Simulation summary

hydroxyl-terminated α-Al2O3(0001) at a bridging OH coverage of 15.3 nm⁻², P atom (in a molecule with no bond to the surface; bonded to 3 O and C) of intact adsorbed BuPO3H2, coverage 0.73 × 10¹⁴ cm⁻² | r2SCAN on r2SCAN+rVV10 geometries | Bader atomic charge q(P) in the electronic ground state: 3.52 e | final-state partial charge on P from Bader analysis, including the charge of the core hole: 2.78 e | Bader electrons gained by the adsorbate upon core-hole creation (overestimates the charge transfer): 0.11
bare (110) face of InP, surface P atom (bonded to 3 In, and to Ti of the adsorbate; 0.2 Å below the adsorbate-free surface's top heavy atom) beside the adsorbed product of the step Ti(NMe2)4 → Ti(NMe2)3* + NMe2*, coverage 0.68 × 10¹⁴ cm⁻² | r2SCAN on r2SCAN+rVV10 geometries (remark: the product may have lower forms) | Bader atomic charge q(P) in the electronic ground state: -1.06 e | final-state partial charge on P from Bader analysis, including the charge of the core hole: -1.02 e